At the r²SCAN+rVV10 shifted to the HSE06 gap level, Ce2 Cs2 Hf1 Se6 in C2/m shows a RI (long-wavelength limit) of 2.11, an electronic dielectric constant of 4.46, a n at 589 nm of 2.19, a birefringence in the long-wavelength limit of 0.126, a birefringence at 589 nm of 0.154 and a V_d of 19.

According to r²SCAN+rVV10 shifted to the HSE06 gap, C3H7N2NaO5 in P212121 has a RI (long-wavelength limit) of 1.58, an electronic dielectric constant of 2.49, a n at 589 nm of 1.59, a birefringence in the long-wavelength limit of 0.078, a birefringence at 589 nm of 0.084 and a V_d of 53.

At the r²SCAN+rVV10 shifted to the HSE06 gap level, carbonyl azide in Pnma shows a RI (long-wavelength limit) of 1.83, an electronic dielectric constant of 3.35, a n at 589 nm of 1.88, a birefringence in the long-wavelength limit of 0.696, a birefringence at 589 nm of 0.770 and a V_d of 21.

At the r²SCAN shifted to the HSE06 gap level, Mo1 N1 Na5 O4 in Cmcm shows a RI (long-wavelength limit) of 1.84, an electronic dielectric constant of 3.38, a n at 589 nm of 1.89, a birefringence in the long-wavelength limit of 0.084, a birefringence at 589 nm of 0.083 and a V_d of 22.

At the r²SCAN shifted to the HSE06 gap level, B1 K1 N2 Na2 in I4/mmm shows a RI (long-wavelength limit) of 1.75, an electronic dielectric constant of 3.08, a n at 589 nm of 1.79, a birefringence in the long-wavelength limit of 0.187, a birefringence at 589 nm of 0.202 and a V_d of 28.

According to r²SCAN+rVV10 shifted to the HSE06 gap, C12H11N3O in P21 has a RI (long-wavelength limit) of 1.98, an electronic dielectric constant of 3.90, a n at 589 nm of 2.18, a birefringence in the long-wavelength limit of 0.706, a birefringence at 589 nm of 1.046 and a direct absorption onset at α = 1 μm⁻¹ of 3.01 eV.

According to r²SCAN shifted to the HSE06 gap, Cr2 O1 Se1 in P21/m has a RI (long-wavelength limit) of 3.07, an electronic dielectric constant of 9.43, a n at 589 nm of 3.99, a birefringence in the long-wavelength limit of 0.187, a birefringence at 589 nm of 0.776 and a direct absorption onset at α = 1 μm⁻¹ of 2.03 eV.

At the r²SCAN shifted to the HSE06 gap+SOC level, beta-hafnium nitride iodide shows a RI (long-wavelength limit) of 2.57, an electronic dielectric constant of 6.59, a n at 589 nm of 2.71, a birefringence in the long-wavelength limit of 0.033, a birefringence at 589 nm of 0.013 and a direct absorption onset at α = 1 μm⁻¹ of 2.80 eV.

At the r²SCAN+rVV10 shifted to the HSE06 gap level, C6H16N6O10Zn in C2/c shows a RI (long-wavelength limit) of 1.59, an electronic dielectric constant of 2.53, a n at 589 nm of 1.61, a birefringence in the long-wavelength limit of 0.211, a birefringence at 589 nm of 0.223 and a V_d of 52.

At the r²SCAN shifted to the HSE06 gap level, Mg1 O6 Pb1 Tl2 in R3 shows a RI (long-wavelength limit) of 2.36, an electronic dielectric constant of 5.56, a n at 589 nm of 2.68, a birefringence in the long-wavelength limit of 0.106, a birefringence at 589 nm of 0.197 and a direct absorption onset at α = 1 μm⁻¹ of 1.74 eV.

At the r²SCAN shifted to the HSE06 gap level, Rb3Sc(BO3)2 in P-3m1 shows a RI (long-wavelength limit) of 1.69, an electronic dielectric constant of 2.85, a n at 589 nm of 1.71, a birefringence in the long-wavelength limit of 0.056, a birefringence at 589 nm of 0.060 and a V_d of 48.

According to r²SCAN+U+rVV10 shifted to the HSE06 gap, Ca3MnBr2Cl6 in C2/m has a RI (long-wavelength limit) of 1.73, an electronic dielectric constant of 3.00, a n at 589 nm of 1.76, a birefringence in the long-wavelength limit of 0.031, a birefringence at 589 nm of 0.033 and a V_d of 41.